- AlBaSiF (100) surface in P4/nmm, no. 129, 4.2 Å film: DFT-PBEsol conduction band minimum below the vacuum level 3.32 eV
- SnSe3 (100) surface in P21/m, no. 11, 5.6 Å film: DFT (LDA) conduction band minimum below the vacuum level 4.53 eV
- SrCaCr2O8 in I-4m2, (100) surface, 11.1 Å film: PBEsol+U conduction band minimum below the vacuum level 4.47 eV
- In2CaSr2As4 (110) surface in C2/m, no. 12, 8.1 Å film: DFT-HSE06 conduction band minimum below the vacuum level 3.86 eV
- Ag2RbCl3, (010)-oriented film, about 8 Å thick (on the ordered crystal's own axes): SCAN+rVV10 conduction band minimum below the vacuum level 3.19 eV
- LaVO4 in I41/a, (001) surface, 14.8 Å film: DFT-PBEsol conduction band minimum below the vacuum level 3.88 eV
- In4N3As (11-20) surface in P3m1, no. 156, 5.5 Å film: DFT-HSE06 conduction band minimum below the vacuum level 4.46 eV
- GaO (010) surface in Immm, no. 71, 6.0 Å film: DFT-PBEsol conduction band minimum below the vacuum level 3.35 eV
- In6TeS3Se2 in Cm, no. 8, nanosheet, 1 layer: DFT (LDA) (remark: doubtful) conduction band minimum below the vacuum level 4.67 eV
- La2NiRuO6 in P21/c, (010) surface, 5.6 Å film: DFT-r2SCAN conduction band minimum below the vacuum level 3.94 eV
- Ca2SrN2 (11-20) surface in P-3m1, no. 164, 9.8 Å film: PBEsol+D3 conduction band minimum below the vacuum level 1.17 eV
- NaO4I (001) surface in C2/c, no. 15, 5.9 Å film: DFT-PBEsol conduction band minimum below the vacuum level 5.88 eV
- CdPb2Se3 (10-10) surface in P-3m1, no. 164, 3.6 Å film: DFT-HSE06 conduction band minimum below the vacuum level 3.63 eV
- SnBa2Te3 (001) surface in C2/c, no. 15, 18.1 Å film: WC conduction band minimum below the vacuum level 2.13 eV
- AlCaSiH (11-20) surface in P3m1, no. 156, 8.2 Å film: TASK conduction band minimum below the vacuum level 2.98 eV
- Al2Te5 in C2/m, no. 12, nanosheet, 1 layer: HISS+SOC conduction band minimum below the vacuum level 3.49 eV